Relaxed structures from a DFT study of an ordered alloy with Si on 1 of 8 N sites in TiN (Fm-3m); neutral Ti8N7Si cell of symmetry Fm-3m, in tension along [100]

They can include metastable forms, forms that only their symmetry keeps from distorting, and reference structures, such as a clean host or a free molecule. Many lattices were held, and may come from another functional.

The crystal with its guest (Ti8N7Si), relaxed in r2SCAN with the lattice free:
{"group": "Fm-3m", "cell": {"a": 8.699}, "sites": [["N", "4b", 0, 0, 0.5], ["N", "24d", 0, 0.25, 0.25], ["Si", "4a", 0, 0, 0], ["Ti", "8c", 0.25, 0.25, 0.25], ["Ti", "24e", 0, 0, 0.2659]]}

The crystal with its guest (Ti8N7Si), relaxed in r2SCAN with its tensile strain held at 1% and its other strains free:
{"group": "I4/mmm", "cell": {"a": 6.14, "c": 8.786}, "sites": [["N", "2b", 0, 0, 0.5], ["N", "4c", 0, 0.5, 0], ["N", "8f", 0.25, 0.25, 0.25], ["Si", "2a", 0, 0, 0], ["Ti", "4d", 0, 0.5, 0.25], ["Ti", "4e", 0, 0, 0.2658], ["Ti", "8h", 0.234, 0.234, 0.5]]}

The crystal with its guest (Ti8N7Si), relaxed in r2SCAN with its tensile strain held at 2.5% and its other strains free:
{"group": "I4/mmm", "cell": {"a": 6.124, "c": 8.917}, "sites": [["N", "2b", 0, 0, 0.5], ["N", "4c", 0, 0.5, 0], ["N", "8f", 0.25, 0.25, 0.25], ["Si", "2a", 0, 0, 0], ["Ti", "4d", 0, 0.5, 0.25], ["Ti", "4e", 0, 0, 0.2655], ["Ti", "8h", 0.2337, 0.2337, 0.5]]}

The crystal with its guest (Ti8N7Si), relaxed in r2SCAN with its tensile strain held at 5% and its other strains free:
{"group": "I4/mmm", "cell": {"a": 6.101, "c": 9.134}, "sites": [["N", "2b", 0, 0, 0.5], ["N", "4c", 0, 0.5, 0], ["N", "8f", 0.25, 0.25, 0.25], ["Si", "2a", 0, 0, 0], ["Ti", "4d", 0, 0.5, 0.25], ["Ti", "4e", 0, 0, 0.265], ["Ti", "8h", 0.2333, 0.2333, 0.5]]}

The crystal with its guest (Ti8N7Si), relaxed in r2SCAN with its tensile strain held at 7.5% and its other strains free:
{"group": "I4/mmm", "cell": {"a": 6.077, "c": 9.352}, "sites": [["N", "2b", 0, 0, 0.5], ["N", "4c", 0, 0.5, 0], ["N", "8f", 0.25, 0.25, 0.25], ["Si", "2a", 0, 0, 0], ["Ti", "4d", 0, 0.5, 0.25], ["Ti", "4e", 0, 0, 0.2646], ["Ti", "8h", 0.2332, 0.2332, 0.5]]}

The crystal with its guest (Ti8N7Si), relaxed in r2SCAN with its tensile strain held at 10% and its other strains free:
{"group": "I4/mmm", "cell": {"a": 6.056, "c": 9.569}, "sites": [["N", "2b", 0, 0, 0.5], ["N", "4c", 0, 0.5, 0], ["N", "8f", 0.25, 0.25, 0.25], ["Si", "2a", 0, 0, 0], ["Ti", "4d", 0, 0.5, 0.25], ["Ti", "4e", 0, 0, 0.2638], ["Ti", "8h", 0.2329, 0.2329, 0.5]]}

The crystal with its guest (Ti8N7Si), relaxed in r2SCAN with its tensile strain held at 12.5% and its other strains free:
{"group": "I4/mmm", "cell": {"a": 6.037, "c": 9.786}, "sites": [["N", "2b", 0, 0, 0.5], ["N", "4c", 0, 0.5, 0], ["N", "8f", 0.25, 0.25, 0.25], ["Si", "2a", 0, 0, 0], ["Ti", "4d", 0, 0.5, 0.25], ["Ti", "4e", 0, 0, 0.262], ["Ti", "8h", 0.2325, 0.2325, 0.5]]}

The crystal with its guest (Ti8N7Si), relaxed in r2SCAN with its tensile strain held at 17.5% and its other strains free:
{"group": "I4/mmm", "cell": {"a": 6.0, "c": 10.221}, "sites": [["N", "2b", 0, 0, 0.5], ["N", "4c", 0, 0.5, 0], ["N", "8f", 0.25, 0.25, 0.25], ["Si", "2a", 0, 0, 0], ["Ti", "4d", 0, 0.5, 0.25], ["Ti", "4e", 0, 0, 0.2518], ["Ti", "8h", 0.2318, 0.2318, 0.5]]}

The crystal with its guest (Ti8N7Si), relaxed in r2SCAN with its tensile strain held at 15% and its other strains free:
{"group": "I4/mmm", "cell": {"a": 6.018, "c": 10.004}, "sites": [["N", "2b", 0, 0, 0.5], ["N", "4c", 0, 0.5, 0], ["N", "8f", 0.25, 0.25, 0.25], ["Si", "2a", 0, 0, 0], ["Ti", "4d", 0, 0.5, 0.25], ["Ti", "4e", 0, 0, 0.2577], ["Ti", "8h", 0.2321, 0.2321, 0.5]]}

The crystal with its guest (Ti8N7Si), relaxed in r2SCAN with its tensile strain held at 20% and its other strains free:
{"group": "I4/mmm", "cell": {"a": 5.983, "c": 10.439}, "sites": [["N", "2b", 0, 0, 0.5], ["N", "4c", 0, 0.5, 0], ["N", "8f", 0.25, 0.25, 0.25], ["Si", "2a", 0, 0, 0], ["Ti", "4d", 0, 0.5, 0.25], ["Ti", "4e", 0, 0, 0.2422], ["Ti", "8h", 0.2317, 0.2317, 0.5]]}

The crystal with its guest (Ti8N7Si), relaxed in PBEsol with the lattice free:
{"group": "Fm-3m", "cell": {"a": 8.639}, "sites": [["N", "4b", 0, 0, 0.5], ["N", "24d", 0, 0.25, 0.25], ["Si", "4a", 0, 0, 0], ["Ti", "8c", 0.25, 0.25, 0.25], ["Ti", "24e", 0, 0, 0.2668]]}

The crystal with its guest (Ti8N7Si), relaxed in PBEsol with its tensile strain held at 1% and its other strains free:
{"group": "I4/mmm", "cell": {"a": 6.098, "c": 8.725}, "sites": [["N", "2b", 0, 0, 0.5], ["N", "4c", 0, 0.5, 0], ["N", "8f", 0.25, 0.25, 0.25], ["Si", "2a", 0, 0, 0], ["Ti", "4d", 0, 0.5, 0.25], ["Ti", "4e", 0, 0, 0.2667], ["Ti", "8h", 0.2331, 0.2331, 0.5]]}

The crystal with its guest (Ti8N7Si), relaxed in PBEsol with its tensile strain held at 2.5% and its other strains free:
{"group": "I4/mmm", "cell": {"a": 6.084, "c": 8.855}, "sites": [["N", "2b", 0, 0, 0.5], ["N", "4c", 0, 0.5, 0], ["N", "8f", 0.25, 0.25, 0.25], ["Si", "2a", 0, 0, 0], ["Ti", "4d", 0, 0.5, 0.25], ["Ti", "4e", 0, 0, 0.2667], ["Ti", "8h", 0.2329, 0.2329, 0.5]]}

The crystal with its guest (Ti8N7Si), relaxed in PBEsol with its tensile strain held at 5% and its other strains free:
{"group": "I4/mmm", "cell": {"a": 6.062, "c": 9.071}, "sites": [["N", "2b", 0, 0, 0.5], ["N", "4c", 0, 0.5, 0], ["N", "8f", 0.25, 0.25, 0.25], ["Si", "2a", 0, 0, 0], ["Ti", "4d", 0, 0.5, 0.25], ["Ti", "4e", 0, 0, 0.2665], ["Ti", "8h", 0.2325, 0.2325, 0.5]]}

The crystal with its guest (Ti8N7Si), relaxed in PBEsol with its tensile strain held at 7.5% and its other strains free:
{"group": "I4/mmm", "cell": {"a": 6.041, "c": 9.287}, "sites": [["N", "2b", 0, 0, 0.5], ["N", "4c", 0, 0.5, 0], ["N", "8f", 0.25, 0.25, 0.25], ["Si", "2a", 0, 0, 0], ["Ti", "4d", 0, 0.5, 0.25], ["Ti", "4e", 0, 0, 0.2664], ["Ti", "8h", 0.2323, 0.2323, 0.5]]}

The crystal with its guest (Ti8N7Si), relaxed in PBEsol with its tensile strain held at 10% and its other strains free:
{"group": "I4/mmm", "cell": {"a": 6.022, "c": 9.503}, "sites": [["N", "2b", 0, 0, 0.5], ["N", "4c", 0, 0.5, 0], ["N", "8f", 0.25, 0.25, 0.25], ["Si", "2a", 0, 0, 0], ["Ti", "4d", 0, 0.5, 0.25], ["Ti", "4e", 0, 0, 0.2662], ["Ti", "8h", 0.232, 0.232, 0.5]]}

The crystal with its guest (Ti8N7Si), relaxed in PBEsol with its tensile strain held at 12.5% and its other strains free:
{"group": "I4/mmm", "cell": {"a": 6.001, "c": 9.719}, "sites": [["N", "2b", 0, 0, 0.5], ["N", "4c", 0, 0.5, 0], ["N", "8f", 0.25, 0.25, 0.25], ["Si", "2a", 0, 0, 0], ["Ti", "4d", 0, 0.5, 0.25], ["Ti", "4e", 0, 0, 0.2653], ["Ti", "8h", 0.2319, 0.2319, 0.5]]}

The crystal with its guest (Ti8N7Si), relaxed in PBEsol with its tensile strain held at 17.5% and its other strains free:
{"group": "I4/mmm", "cell": {"a": 5.965, "c": 10.151}, "sites": [["N", "2b", 0, 0, 0.5], ["N", "4c", 0, 0.5, 0], ["N", "8f", 0.25, 0.25, 0.25], ["Si", "2a", 0, 0, 0], ["Ti", "4d", 0, 0.5, 0.25], ["Ti", "4e", 0, 0, 0.2609], ["Ti", "8h", 0.2314, 0.2314, 0.5]]}

The crystal with its guest (Ti8N7Si), relaxed in PBEsol with its tensile strain held at 20% and its other strains free:
{"group": "I4/mmm", "cell": {"a": 5.951, "c": 10.367}, "sites": [["N", "2b", 0, 0, 0.5], ["N", "4c", 0, 0.5, 0], ["N", "8f", 0.25, 0.25, 0.25], ["Si", "2a", 0, 0, 0], ["Ti", "4d", 0, 0.5, 0.25], ["Ti", "4e", 0, 0, 0.2582], ["Ti", "8h", 0.2311, 0.2311, 0.5]]}

The crystal with its guest (Ti8N7Si), relaxed in PBEsol with its tensile strain held at 15% and its other strains free:
{"group": "I4/mmm", "cell": {"a": 5.982, "c": 9.935}, "sites": [["N", "2b", 0, 0, 0.5], ["N", "4c", 0, 0.5, 0], ["N", "8f", 0.25, 0.25, 0.25], ["Si", "2a", 0, 0, 0], ["Ti", "4d", 0, 0.5, 0.25], ["Ti", "4e", 0, 0, 0.2632], ["Ti", "8h", 0.2315, 0.2315, 0.5]]}

The crystal with its guest (Ti8N7Si), relaxed in RPBE with the lattice free:
{"group": "Fm-3m", "cell": {"a": 8.787}, "sites": [["N", "4b", 0, 0, 0.5], ["N", "24d", 0, 0.25, 0.25], ["Si", "4a", 0, 0, 0], ["Ti", "8c", 0.25, 0.25, 0.25], ["Ti", "24e", 0, 0, 0.2664]]}

The crystal with its guest (Ti8N7Si), relaxed in RPBE with its tensile strain held at 1% and its other strains free:
{"group": "I4/mmm", "cell": {"a": 6.202, "c": 8.875}, "sites": [["N", "2b", 0, 0, 0.5], ["N", "4c", 0, 0.5, 0], ["N", "8f", 0.25, 0.25, 0.25], ["Si", "2a", 0, 0, 0], ["Ti", "4d", 0, 0.5, 0.25], ["Ti", "4e", 0, 0, 0.2663], ["Ti", "8h", 0.2334, 0.2334, 0.5]]}

The crystal with its guest (Ti8N7Si), relaxed in RPBE with its tensile strain held at 2.5% and its other strains free:
{"group": "I4/mmm", "cell": {"a": 6.186, "c": 9.007}, "sites": [["N", "2b", 0, 0, 0.5], ["N", "4c", 0, 0.5, 0], ["N", "8f", 0.25, 0.25, 0.25], ["Si", "2a", 0, 0, 0], ["Ti", "4d", 0, 0.5, 0.25], ["Ti", "4e", 0, 0, 0.266], ["Ti", "8h", 0.2332, 0.2332, 0.5]]}

The crystal with its guest (Ti8N7Si), relaxed in RPBE with its tensile strain held at 5% and its other strains free:
{"group": "I4/mmm", "cell": {"a": 6.161, "c": 9.226}, "sites": [["N", "2b", 0, 0, 0.5], ["N", "4c", 0, 0.5, 0], ["N", "8f", 0.25, 0.25, 0.25], ["Si", "2a", 0, 0, 0], ["Ti", "4d", 0, 0.5, 0.25], ["Ti", "4e", 0, 0, 0.2655], ["Ti", "8h", 0.2327, 0.2327, 0.5]]}

The crystal with its guest (Ti8N7Si), relaxed in RPBE with its tensile strain held at 7.5% and its other strains free:
{"group": "I4/mmm", "cell": {"a": 6.138, "c": 9.446}, "sites": [["N", "2b", 0, 0, 0.5], ["N", "4c", 0, 0.5, 0], ["N", "8f", 0.25, 0.25, 0.25], ["Si", "2a", 0, 0, 0], ["Ti", "4d", 0, 0.5, 0.25], ["Ti", "4e", 0, 0, 0.2649], ["Ti", "8h", 0.2325, 0.2325, 0.5]]}

The crystal with its guest (Ti8N7Si), relaxed in RPBE with its tensile strain held at 10% and its other strains free:
{"group": "I4/mmm", "cell": {"a": 6.118, "c": 9.666}, "sites": [["N", "2b", 0, 0, 0.5], ["N", "4c", 0, 0.5, 0], ["N", "8f", 0.25, 0.25, 0.25], ["Si", "2a", 0, 0, 0], ["Ti", "4d", 0, 0.5, 0.25], ["Ti", "4e", 0, 0, 0.2641], ["Ti", "8h", 0.2321, 0.2321, 0.5]]}

The crystal with its guest (Ti8N7Si), relaxed in RPBE with its tensile strain held at 12.5% and its other strains free:
{"group": "I4/mmm", "cell": {"a": 6.095, "c": 9.885}, "sites": [["N", "2b", 0, 0, 0.5], ["N", "4c", 0, 0.5, 0], ["N", "8f", 0.25, 0.25, 0.25], ["Si", "2a", 0, 0, 0], ["Ti", "4d", 0, 0.5, 0.25], ["Ti", "4e", 0, 0, 0.262], ["Ti", "8h", 0.2318, 0.2318, 0.5]]}

The crystal with its guest (Ti8N7Si), relaxed in RPBE with its tensile strain held at 17.5% and its other strains free:
{"group": "I4/mmm", "cell": {"a": 6.058, "c": 10.325}, "sites": [["N", "2b", 0, 0, 0.5], ["N", "4c", 0, 0.5, 0], ["N", "8f", 0.25, 0.25, 0.25], ["Si", "2a", 0, 0, 0], ["Ti", "4d", 0, 0.5, 0.25], ["Ti", "4e", 0, 0, 0.2545], ["Ti", "8h", 0.2313, 0.2313, 0.5]]}

The crystal with its guest (Ti8N7Si), relaxed in RPBE with its tensile strain held at 20% and its other strains free:
{"group": "I4/mmm", "cell": {"a": 6.04, "c": 10.544}, "sites": [["N", "2b", 0, 0, 0.5], ["N", "4c", 0, 0.5, 0], ["N", "8f", 0.25, 0.25, 0.25], ["Si", "2a", 0, 0, 0], ["Ti", "4d", 0, 0.5, 0.25], ["Ti", "4e", 0, 0, 0.2437], ["Ti", "8h", 0.2311, 0.2311, 0.5]]}

The crystal with its guest (Ti8N7Si), relaxed in RPBE with its tensile strain held at 15% and its other strains free:
{"group": "I4/mmm", "cell": {"a": 6.075, "c": 10.105}, "sites": [["N", "2b", 0, 0, 0.5], ["N", "4c", 0, 0.5, 0], ["N", "8f", 0.25, 0.25, 0.25], ["Si", "2a", 0, 0, 0], ["Ti", "4d", 0, 0.5, 0.25], ["Ti", "4e", 0, 0, 0.2584], ["Ti", "8h", 0.2315, 0.2315, 0.5]]}
